DFT results

We ran DFT (PBEsol) on CdLa2SiO6 (R-3) and found that its me* is 0.67 m₀. We ran mBJ on MgHg2Se2Te (Imm2) and found that its me* is 0.12 m₀. When ZrRuAl2 (F-43m) is calculated with vdW-DF3-opt1 (remark: doubtful: the gap is so narrow that the bands may be inverted), the me* is 0.26 m₀. When Al3PO7 (R3m) is calculated with TASK, the me* is 0.47 m₀. We ran DFT (PBEsol) on SrSnP2O8 (C2/m) and found that its me* is 0.64 m₀. When AuGaSSe (I212121) is calculated with HISS, the me* is 0.12 m₀. We ran PBEsol+D3(BJ) on Ba2GeSe4 (Ama2) and found that its me* is 0.39 m₀. We ran DFT (PBEsol) on Cs3KH4 (Cmmm) and found that its me* is 0.47 m₀. When HfZrCo2As2 (P-4m2) is calculated with r²SCAN+rVV10 (remark: doubtful), the me* is 1.46 m₀. When CsNaCdSe2 (I-4m2) is calculated with DFT (PBEsol), the me* is 0.18 m₀. When InGa5B2N8 (R3m) is calculated with hybrid DFT (HSE06), the me* is 0.33 m₀. When GaAlIn2Sb4 (Cm) is calculated with HISS+SOC, the me* is 0.06 m₀. When RbCa2O6I (R-3) is calculated with DFT (PBEsol), the me* is 0.63 m₀. When AgGaTeS (I212121) is calculated with DFT (PBEsol), the me* is 0.08 m₀. When Cd2ThS4 (Cmmm) is calculated with r²SCAN+D3(BJ)-ATM, the me* is 0.23 m₀. When Sc3Tl2InSe6 (C2/m) is calculated with MS0 (remark: doubtful), the me* is 1.24 m₀.